First-principles data

perovskite CaO3Pb by r2SCAN → net moment 0.00 μB/atom